AuAlS2 (C2)
functional: LDA
remark: doubtful: it includes the strain energy of another functional's geometry
heat of formation: -0.71 eV atom⁻¹

strontium bismuth iodide (Sr₂BiI) (#166)
functional: HSE06
theoretical bandgap: 1.59 eV

Ni3PdIn8 (Pm-3m)
functional: PBEsol
volume per atom: 19.8 Å3/atom

rock-salt lead(II) telluride (#225), under uniaxial strain of +2.4% in the [111] direction
functional: DD-RSH-CAM
theoretical bandgap: 0.84 eV
experiment: unstrained PbTe (Fm-3m): band gap 0.3 eV (298 K)

ordered NaBa₀.₅Sr₀.₅Sb (#115)
functional: N12
elastic constant C13: 13.81 GPa
elastic constant C33: 41.93 GPa
elastic constant C44: 8.62 GPa
Poisson's ratio (Hill): 0.299
polycrystalline longitudinal sound velocity: 3.183 km s⁻¹
transverse sound velocity vt of the polycrystalline aggregate: 1.705 km s⁻¹

Sr₂AsPS₆ (#146)
functional: r2SCAN+D3(BJ)
remark: without LO-TO splitting
highest optical phonon frequency at Γ: 589 cm⁻¹

intermetallic WCo₄Al₃ (#139), at the lattice parameters of WRu₄Al₃
functional: HSE06
remark: doubtful
lowest zone-centre optic mode frequency (negative when imaginary): 142.5 cm⁻¹

ScAgAlSn (Pmmm)
functional: r2SCAN
D_calc: 6.386 g/cc
mean NN distance: 2.972 Å
cell parameter a: 4.200 Å
cell parameter along the b axis: 4.207 Å
unit-cell edge length c: 4.393 Å
average of the 12 shortest interatomic distances from the Al site: 3.017 Å

Ta2Nb4Mo5W (Cm)
functional: r2SCAN
average distance from Mo to its 8 nearest neighbors: 2.787 Å
average distance from W to its 8 nearest neighbors: 2.792 Å

ordered PbSe₀.₅Te₀.₅ (#25)
functional: optB88-vdW
volume per atom: 32.8 Å3/atom

intermetallic SrLa₂Hg₃ (#123), under +3% shear between [100] and [001]
functional: vdW-DF2
near-Fermi-level density of states (DOS, window half-width ≈ 0.2 eV): 0.998 states/eV per atom
energy difference ΔE with respect to the unstrained lattice: 1.788 meV per atom
shear stress: 0.598 GPa

Ti4C3Si (Pmm2)
functional: optB88-vdW
near-Fermi-level density of states (DOS, window half-width ≈ 0.2 eV): 0.469 states/eV per atom